Crystal	Symmetry	Functional	avg. 1NN shell distance (F site) [angstrom]
HfSnF8	P2	PBE+D3(BJ)	2.067